crystal  space group  method  result
La2Cu4AuSi3  #115  DFT-r2SCAN  ε_2^inter(3 eV) 12; ε_2^inter(5 eV) 8.1
Hf2FePt9  #123  DFT-r2SCAN  calculated band-gap energy (incl. SOC) 0.00 eV
NaV(SO4)2  C2/m  DFT-HSE06  calculated smallest direct gap 3.24 eV
Cu2HgSiS4  I-42m  DFT-r2SCAN  average atomic basin volume of copper from Bader analysis 13.7 Å3; average atomic basin volume of mercury from Bader analysis 23.1 Å3; average atomic basin volume of silicon from Bader analysis 6.2 Å3; average atomic basin volume of sulfur from Bader analysis 24.2 Å3
La6In5Al  #71  DFT-r2SCAN  n(In 5p) per atom summed over filled states 1.9; band center ε_5p − E_F of occupied In states -1.49 eV; n(Al 3p) per atom summed over filled states 1.9; band center ε_3p − E_F of occupied Al states -1.39 eV
Ca2MgAu7  #115  DFT-r2SCAN  formation energy per atom -0.56 eV/atom
Ta4Nb3Mn  P4/mmm  DFT-r2SCAN  compression modulus 199 GPa
GdCrO4  I4122  r²SCAN+U shifted to the HSE06 gap  static index of refraction (electronic only) 2.18; electronic dielectric constant 4.74; index of refraction n for 589 nm light 2.56; zero-frequency electronic birefringence Δn(0) 0.165; birefringence Δn at 589 nm 0.145; threshold energy for direct absorption of 1 per micrometer 2.31 eV
V6PtGa  #200  DFT-r2SCAN  L* (CIELAB colour) 84; a* coordinate in CIELAB color space 0.00; colour coordinate b* 3; C* (CIELAB color) 3
Rb2IF7  #15  r²SCAN shifted to the HSE06 gap  threshold energy for direct absorption of 1 per micrometer 4.96 eV; calculated blueshift of the absorption onset from the bandgap 0.00 eV; threshold energy for direct absorption of 10 per micrometer 4.97 eV; α_dir(589 nm) 0.00 per μm; photovoltaic efficiency limit of a 0.5 μm film from direct optical transitions 0.0 %
BaIr2GaSi  P4/nmm  DFT-r2SCAN  formation energy per atom -0.69 eV/atom
K2TlLaO4  P2/m  DFT-HSE06  calculated smallest direct gap 2.57 eV; calculated band-gap energy (incl. SOC) 2.32 eV; calculated direct gap E_g,dir with spin-orbit coupling included 2.57 eV